When ZrCaGeO5 (P-1, #2) is calculated with r2SCAN+rVV10 (remark: doubtful: it includes the strain energy of another functional's geometry), the heat of formation is -3.1 eV atom⁻¹.
We ran r²SCAN on Nb2AsP (Pmc21) and found that its heat of formation is -0.8 eV atom⁻¹.
We ran r²SCAN on NiCoSi2 (P4mm, #99) and found that its heat of formation is -0.4 eV atom⁻¹.
We ran HSE on In2RuHf3 (P4/mmm, #123) (remark: doubtful: it includes the strain energy of another functional's geometry) and found that its heat of formation is -0.4 eV atom⁻¹.
We ran RPA@r2SCAN on La2Ni3Ge (R-3m) and found that its heat of formation is -0.3 eV atom⁻¹.
We ran MACE-MPA-0 (machine-learned potential) on InCuSr2O3Se (P4/nmm, #129) and found that its heat of formation is -1.9 eV atom⁻¹.
We ran vdW-DF3-opt1 on ordered CuGaSe0.5S0.5Te (C2, #5) and found that its heat of formation is -0.3 eV atom⁻¹.
When hafnium monosilicide (HfSi) (P6_3/mmc, #194) is calculated with DFT-LDA (remark: doubtful: it includes the strain energy of another functional's geometry), the heat of formation is -0.1 eV atom⁻¹. In the lab, HfSi (Pnma) shows a formation enthalpy of -142 kJ/mol (298 K).
When SrAgZnGa2 (I-4m2) is calculated with PET-OMAD-S (machine-learned potential), the heat of formation is -0.4 eV atom⁻¹.
We ran r²SCAN on BaPdAgZn (R3m) and found that its heat of formation is -0.4 eV atom⁻¹.
We ran r²SCAN on Cd6S3Se2Te (C2/m, #12) and found that its heat of formation is -0.6 eV atom⁻¹.
When Mg4ZnS5 (R3m) is calculated with vdW-DF2, the heat of formation is -1.6 eV atom⁻¹.
When Sr2CdSe3 (Immm) is calculated with MACE-MPA-0 (machine-learned potential), the heat of formation is -1.5 eV atom⁻¹.
We ran GGA-PBEsol on Hf2Ta3Pt (R-3m) and found that its heat of formation is -0.4 eV atom⁻¹.
When ZnW6Si (Pm-3, #200) is calculated with HSE, the heat of formation is 0.1 eV atom⁻¹.
When MgCd2ZnS4 (Pmm2) is calculated with DFT-LDA (remark: doubtful: it includes the strain energy of another functional's geometry), the heat of formation is -0.9 eV atom⁻¹.